First-principles data

- trigonal HfZrSnS6 in P312, trigonal, on the lattice of HfZrSnSe6: r2SCAN+D3(BJ) mean nearest-neighbor separation 2.588 Å, average of the 3 shortest interatomic distances from the S site 2.597 Å
- tetragonal Hf2Al in I4/mcm, tetragonal, on the lattice of Hf2Si: r2SCAN mean nearest-neighbor separation 2.733 Å, average of the 10 shortest interatomic distances from the Al site 2.763 Å
- orthorhombic PbSnS2 in Pmmn, orthorhombic, on the lattice of PbSnSe2: r2SCAN mean nearest-neighbor separation 2.773 Å, average of the 6 shortest interatomic distances from the S site 3.062 Å
- cubic Ti3SnO8 in P-43m, cubic, on the lattice of Zr3SnO8: HSE06 mean nearest-neighbor separation 2.063 Å, average of the 8 shortest interatomic distances from the Ti site 2.204 Å
- rhombohedral In2Se in R-3m, rhombohedral, on the lattice of In2S: r2SCAN mean nearest-neighbor separation 2.868 Å, average of the 6 shortest interatomic distances from the Se site 2.888 Å
- tetragonal ordered HgGe0.5Si0.5As2 in I-42m, tetragonal, on the lattice of Cd2GeSiAs4: r2SCAN mean nearest-neighbor separation 2.463 Å, average of the 4 shortest interatomic distances from the Hg site 2.612 Å
- tetragonal Sr2SeH2 in I4/mmm, tetragonal, on the lattice of Sr2TeH2: r2SCAN mean nearest-neighbor separation 2.713 Å, average of the 20 shortest interatomic distances from the Se site 3.770 Å
- Ba2In3Sn in Cm, on the lattice of Sr2In3Sn: r2SCAN mean nearest-neighbor separation 3.121 Å, average of the 16 shortest interatomic distances from the Ba site 3.795 Å
- monoclinic ordered MoSe1.75S0.25 in Cm, monoclinic, on the lattice of Zr4Se7S: r2SCAN+rVV10 mean nearest-neighbor separation 2.531 Å, average of the 6 shortest interatomic distances from the Mo site 2.632 Å
- CaCsSCl in R3m, on the lattice of CaTlSCl: r2SCAN+rVV10 mean nearest-neighbor separation 2.878 Å, average of the 3 shortest interatomic distances from the Cs site 3.270 Å
- rhombohedral ordered Sc0.2Ga0.4Al0.4N in R3m, rhombohedral, +1% biaxial strain in the (0001) plane, other dimensions held: HSE06 mean nearest-neighbor separation 1.940 Å, shortest center-to-vertex distance in the N coordination polyhedron 1.891 Å, distance from nitrogen to the furthest atom in its first coordination sphere 2.130 Å
- tetragonal WO3 in P-42_1m, tetragonal: PBEsol (remark: doubtful) mean nearest-neighbor separation 1.794 Å, shortest center-to-vertex distance in the W coordination polyhedron 1.774 Å, distance from tungsten to the furthest atom in its first coordination sphere 2.111 Å
- B2 RuAl in Pm-3m, cubic, +1% biaxial strain in the (110) plane, other dimensions held: r2SCAN mean nearest-neighbor separation 2.591 Å, shortest center-to-vertex distance in the Al coordination polyhedron 2.591 Å, distance from aluminum to the furthest atom in its first coordination sphere 2.608 Å
- ScAlNAs in R3m, on the lattice of GaAlNAs: PBEsol mean nearest-neighbor separation 2.088 Å, average distance from the Sc site to the atoms in its nearest-neighbour shell 2.083 Å
- In4Al2PSb5 in P3m1, +3% biaxial strain in the (0001) plane, other dimensions held: r2SCAN mean nearest-neighbor separation 2.748 Å, shortest center-to-vertex distance in the In coordination polyhedron 2.595 Å, distance from indium to the furthest atom in its first coordination sphere 2.877 Å
- tetragonal ordered BeZn0.5Hg0.5S2 in P-42m, tetragonal, +1% biaxial strain in the (001) plane, other dimensions held: r2SCAN mean nearest-neighbor separation 2.239 Å, shortest center-to-vertex distance in the Zn coordination polyhedron 2.361 Å, distance from zinc to the furthest atom in its first coordination sphere 2.361 Å
- monoclinic Sn6S5Te in C2/m, monoclinic, on the lattice of Pb6S5Te: r2SCAN mean nearest-neighbor separation 2.787 Å, average of the 6 shortest interatomic distances from the Sn site 3.046 Å
- hexagonal BaPtCu in P-6m2, hexagonal, on the lattice of BaPtZn: r2SCAN mean nearest-neighbor separation 2.849 Å, average of the 3 shortest interatomic distances from the Cu site 2.552 Å
- monoclinic Ca2LuWO6 in C2/m, monoclinic, on the lattice of Sr2LuWO6: r2SCAN mean nearest-neighbor separation 2.103 Å, average of the 5 shortest interatomic distances from the Ca site 2.475 Å
- Hg7S5Te2 in R3m, on the lattice of Cd7S5Te2: r2SCAN mean nearest-neighbor separation 2.583 Å, average of the 4 shortest interatomic distances from the Hg site 2.635 Å
- trigonal Sn2PbSi in P3m1, trigonal, on the lattice of Sn2GeSi: r2SCAN mean nearest-neighbor separation 2.563 Å, average of the 4 shortest interatomic distances from the Pb site 2.681 Å
- trigonal ordered Mg0.5Zn0.5S in P3m1, trigonal, +2.4% biaxial strain in the (0001) plane, other dimensions held: r2SCAN mean nearest-neighbor separation 2.396 Å, shortest center-to-vertex distance in the Zn coordination polyhedron 2.358 Å, distance from zinc to the furthest atom in its first coordination sphere 2.421 Å
- orthorhombic CsSnH in Ama2, orthorhombic, +1.5% shear strain between [010] and [100]: HSE06 mean nearest-neighbor separation 2.166 Å, shortest center-to-vertex distance in the H coordination polyhedron 1.798 Å, distance from hydrogen to the furthest atom in its first coordination sphere 1.798 Å
- HgZnSe2 in P3m1, on the lattice of HgZnS2: HSE06 mean nearest-neighbor separation 2.426 Å, average of the 4 shortest interatomic distances from the Se site 2.464 Å
- orthorhombic ScMoN3 in Ama2, orthorhombic, on the lattice of YMoN3: r2SCAN mean nearest-neighbor separation 1.912 Å, average of the 6 shortest interatomic distances from the Sc site 2.292 Å
- orthorhombic TaWV2S8 in Pmm2, orthorhombic, +2.4% biaxial strain in the (010) plane, other dimensions held: r2SCAN+D3(BJ) mean nearest-neighbor separation 2.408 Å, shortest center-to-vertex distance in the V coordination polyhedron 2.382 Å, distance from vanadium to the furthest atom in its first coordination sphere 2.431 Å
- rhombohedral ordered PbSi0.25Ge0.75 in R3m, rhombohedral, on the lattice of Sn4SiGe3: r2SCAN mean nearest-neighbor separation 2.575 Å, average of the 4 shortest interatomic distances from the Pb site 2.745 Å
- cubic CaF2 in Fm-3m, cubic, +1.5% uniaxial strain along [110], other dimensions held: r2SCAN mean nearest-neighbor separation 2.358 Å, shortest center-to-vertex distance in the Ca coordination polyhedron 2.358 Å, distance from calcium to the furthest atom in its first coordination sphere 2.376 Å
- Rb2PdF3Cl in Amm2, +4.5% shear strain between [001] and [010]: HSE06 mean nearest-neighbor separation 2.281 Å, shortest center-to-vertex distance in the Rb coordination polyhedron 2.866 Å, distance from rubidium to the furthest atom in its first coordination sphere 3.022 Å
- cubic YAgCuIn in F-43m, cubic, on the lattice of ScAgCuIn: r2SCAN mean nearest-neighbor separation 2.843 Å, average of the 8 shortest interatomic distances from the Y site 2.843 Å
- TaNbCo3Cu in R3m, +3% biaxial strain in the (0001) plane, other dimensions held: r2SCAN mean nearest-neighbor separation 2.500 Å, shortest center-to-vertex distance in the Nb coordination polyhedron 2.706 Å, distance from niobium to the furthest atom in its first coordination sphere 2.980 Å
- hexagonal YN in P6_3/mmc, hexagonal, +3% shear strain between [1-100] and [11-20]: r2SCAN mean nearest-neighbor separation 2.314 Å, shortest center-to-vertex distance in the N coordination polyhedron 2.314 Å, distance from nitrogen to the furthest atom in its first coordination sphere 2.452 Å